Task: estimate the B2GP-PLYP-D3(BJ)//ωB97X-D3(BJ) result for gaseous IrCp(CO)(SMe2) (name: carbonyl(cyclopentadienyl)(dimethyl sulfide)iridium) (remark: not checked against measurements; the ion is at best metastable; a dipole-bound anion wouldn't show in this basis).
Answer: EA_ad (anion is a loosely bound fragment complex) -0.26 eV

Q: What does HSE06-D3(BJ)//r²SCAN+rVV10 with a ωB97M-V cluster correction give for the etch step Cl2(g) → 2 Cl (together on the site's own Si), with the surface's Ge-Si (the named bond) and Si-Cl parted (the first reaction of Cl2 near the Si-Ge back bond of (*Ge)(*Si)SiCl2; once the site has reacted with 1 Cl2) on Si0.5Ge0.5(100)-(2×1) with one Cl per dimer atom (simulation cell with a 1.22 nm² cross-section parallel to the surface) (remark: r2SCAN+rVV10 missed its lab check on barriers; a higher saddle may lie on the way; another bond may react more easily; includes the strain of a crowded layer; one random arrangement of the alloy)?
A: The intrinsic activation energy (relative to the adsorbed reactant) is 1.18 eV, the E_TS − E_separated reactants is 0.97 eV, the activation energy of the reverse reaction is 3.30 eV and the overall energy barrier (largest energy rise from any state to any later state) is 1.18 eV.